RPBE//rev-vdW-DF2 gives the reaction CCHCCHCO* → CHCCHC* + CO* on Rh(111) (remark: not checked against measurements) a reaction energy (each species adsorbed separately) of -0.74 eV.
r2SCAN+rVV10//rev-vdW-DF2 gives cyclo[CCHCHCH(O)CHCH]* + O* → cyclo[CCCHCH(O)CHCH]* + OH* on Mo(110) (remark: not checked against measurements) a reaction energy (each species adsorbed separately) of 0.50 eV.
RPBE//r2SCAN+rVV10 gives the etch step (*Ge)2(*GeF)SiF + H(g) → (*Ge)(*GeF)SiHF + *Ge• (H• breaking the Si-Ge back bond, from the Si side) on Si0.5Ge0.5(100)-(2×1), with one F on each dimer atom (at a site with one Si that starts bonded to F at 1.59, Ge at 2.38, Ge at 2.38 and Ge at 2.46 Å, whose 2.38 Å bond breaks, 1.22 nm² cell) (remark: not checked against measurements; one random arrangement of the alloy) a reaction energy (from the separated reactants to the product) of -1.25 eV and a reaction energy (from the separated reactants to the product, at the best site found) of -1.32 eV.
optB88-vdW//r2SCAN+rVV10 predicts that the reaction [C2H3O2]* + MoF6 → F* + [C2H3O2]MoF5 at a full inhibitor layer of acetic acid (bound by AcOH + OH* → C2H3O2* + H2O; 3.4 per nm²) on amorphous SiO2 with 4.1 OH per nm² (1.45 nm² cell) (remark: not checked against measurements; one patch of a glass that a learned potential made; the separated products may be too high; the slab has a lower form) has a reaction energy (from the separated reactants to the separated products) of -0.01 eV.
optB88-vdW//rev-vdW-DF2 predicts that the reaction AlH(CH3)F* → AlH(CH3)* + F* on Al-terminated Al3Ta(110) (remark: this method puts whole depositions too far uphill) has a reaction energy (each species adsorbed separately) of 0.68 eV.
rev-vdW-DF2 gives the reaction Ni(CH2CHCH)* → Ni* + CH2CHCH* on Ni-terminated δ-Ni2Si(100) (axes b < a < c) (remark: this method puts whole depositions too far uphill) a reaction energy (each species adsorbed separately) of 0.13 eV.
RPBE//rev-vdW-DF2 gives the reaction Zn(Me-amd)(C2H5)* → Zn(C2H5)* + Me-amd* on Ir(111) (Me-amd: N,N'-dimethylacetamidinate) (remark: this method puts whole depositions too far uphill) a reaction energy (each species adsorbed separately) of -1.15 eV.
rev-vdW-DF2 predicts that the reaction Al(CH3CH(CH2)CH3)3I* → Al(CH3CH(CH2)CH3)2I* + CH3CH(CH2)CH3* on Al-terminated θ-CuAl2(001) (remark: this method puts whole depositions too far uphill) has a reaction energy (each species adsorbed separately) of -0.46 eV.
HSE06-D3(BJ)//r2SCAN+rVV10 gives the reaction Si-H* + B2H6 → Si-B2H5* + H2 on Si(100)-2×1:H, with a single H on every dimer atom (lateral cell area: 1.18 nm²) (remark: not checked against measurements; other bonds change too; the gaseous product is hardly bound there) a reaction energy (from the separated reactants to the adsorbed products) of 1.00 eV.
r2SCAN+rVV10 predicts that the reaction Cl* + H* → HCl(g) (recombinative desorption) at neighbouring atoms of two dimers in one row (Si-Cl and C-H) on Si(001)-(2×1) with no spectator adsorbates around the reaction site (2.36 nm² slab cell) (remark: not checked against measurements; a state with two lone dangling bonds may have a lower, spin-polarized form; other bonds change too; the surface rearranged as it relaxed) has a reaction energy (to the separated products) of 2.87 eV, a reaction energy (to the adsorbed products, before desorption) of 2.58 eV and a desorption energy of the gaseous product of 0.29 eV.
r2SCAN+rVV10//rev-vdW-DF2 predicts that the reaction Ru(cod)(CO)3* → Ru(cod)(CO)2* + CO* on Ru(0001) (cod: 1,5-cyclooctadiene) (remark: this method puts whole depositions too far uphill; a ligand is bound by another atom than usual) has a reaction energy (each species adsorbed separately) of -0.41 eV.
rev-vdW-DF2 predicts that the reaction IrF6* → IrF5* + F* on Si-terminated IrSi(011) (axes b < a < c) (remark: this method puts whole depositions too far uphill) has a reaction energy (each species adsorbed separately) of -2.66 eV.
RPBE//rev-vdW-DF2 predicts that decomposition of surface-bound Ru(PF3)2 to Ru(PF3)* and PF3* on Ru/Si-terminated CsCl-type RuSi (110) (remark: this method puts whole depositions too far uphill) has a reaction energy (each species adsorbed separately) of 0.26 eV.
RPBE//rev-vdW-DF2 predicts that the reaction CH3N(CH3)CH2C(CH3)O* + O* → CH3N(CH3)CH2C(CH2)O* + OH* on Cu(111) (remark: not checked against measurements) has a reaction energy (each species adsorbed separately) of 0.10 eV.
r2SCAN+rVV10 gives the reaction O-H* + hexyne → O-(hexyne·H)* (hexyne = 3-hexyne) on H/O/TiN(111) with a full O layer on the next-layer N sites and an H:O ratio of 1:3, H sitting on O (lateral cell area: 0.93 nm²) (remark: not checked against measurements) a reaction energy (from the separated reactants to the adsorbed products) of -1.40 eV.
HSE06-D3(BJ)//r2SCAN+rVV10 predicts that the reaction HCOOH → CHO2* + H* on a-Al2O3 with an OH site density of 7.2 sites/nm² (lateral cell area: 1.11 nm²) (remark: not checked against measurements; one patch of a glass that a learned potential made; the slab has a lower form) has a reaction energy (from the separated reactants to the adsorbed products) of -1.34 eV.
r2SCAN+rVV10 predicts that the etch step *WOF + *F → WOF2(g) (the W is an adatom, and takes F from the terrace) on W(110) with its terrace covered by 0.9 F per nm² (lateral cell area of 1.13 nm²) (remark: not checked against measurements) has a reaction energy (to the adsorbed products, before desorption) of 0.89 eV and a reaction energy (to the adsorbed product in its lowest form found) of 0.37 eV.
ωB97M-V//r2SCAN+rVV10 predicts that the reaction O-H* + GaMe3 → O-GaMe2* + CH4 (GaMe3 = trimethylgallium) on a-HfO2 with an OH site density of 6.7 sites/nm² (lateral cell area: 1.19 nm²) (remark: not checked against measurements; one patch of a glass that a learned potential made) has a reaction energy (from the separated reactants to the adsorbed products) of -2.31 eV, a reaction energy (from the separated reactants to the separated products) of -2.09 eV and a desorption energy of the gaseous product of 0.22 eV.
rev-vdW-DF2 predicts that the elementary step CH3C(O)CHC(CH2)O* → CH3CCHC(CH2)O* + O* on CoSi(100) (Co/Si termination, Si precoverage 15.4 nm⁻²) (simulation cell of 1.17 nm² in the surface plane) (remark: not checked against measurements; the surface itself rearranges; an adsorbed state may be short-lived) has a reaction energy (each species adsorbed separately) of -1.17 eV.
RPBE//rev-vdW-DF2 predicts that the reaction CH2C* → CHC* + H* on Si-terminated ZrSi2(021) (axes c < a < b) (remark: not checked against measurements) has a reaction energy (each species adsorbed separately) of 0.07 eV.
r2SCAN+rVV10//rev-vdW-DF2 predicts that the reaction Al(iPr-amd)(C2H5)* → Al(iPr-amd)* + C2H5* on Al/Ni-terminated NiAl(110) (iPr-amd: N,N'-diisopropylacetamidinate) (remark: this method puts whole depositions too far uphill) has a reaction energy (each species adsorbed separately) of 0.38 eV.
rev-vdW-DF2 predicts that the surface reaction SiBrCl(ads) → SiBr(ads) + Cl(ads) on C49-TiSi2(021) with Si termination (lattice parameters a < c < b) (remark: not checked against measurements) has a reaction energy (each species adsorbed separately) of -0.73 eV.